Sr2BiSbO4BrCl (Pm) by MGGAC -> CBM effective mass 1.04 m0
Na2Bi2O2SSe (No. 35), Cmm2-ordered by r²SCAN -> CBM effective mass 0.26 m0
Ag2ZnGa2S5 (No. 8), in the Ag2ZnIn2S5 lattice by r²SCAN -> CBM effective mass 0.16 m0
Li4Sr4Bi3Sb (I4mm), +1.5% uniaxial strain along [100] by GLLB-SC (remark: doubtful) -> CBM effective mass 0.52 m0
NaClF (I4/mmm), -1.6% biaxial strain in the (110) plane by mBEEF -> CBM effective mass 1.12 m0
palmierite-type Ba3Nb2O8 by GGA-PBEsol -> CBM effective mass 0.43 m0
tin(II) oxide (No. 29), ε_[100] = +3%, uniaxial by rev-vdW-DF2 -> CBM effective mass 0.58 m0
AlSiO3 (No. 162), +1.5% (0001) biaxial strain by r²SCAN (remark: doubtful) -> CBM effective mass 1.15 m0
ScAgSe2 (No. 164) by AM05 -> CBM effective mass 0.44 m0
LiH3NBr (No. 4), in the LiH3NI lattice by r2SCAN+D3(BJ) -> CBM effective mass 0.47 m0
MgSnCl6 (P312) by WC -> CBM effective mass 0.37 m0
Li4Sr4As3P (No. 6) by PBEsol+D3(BJ) -> CBM effective mass 0.47 m0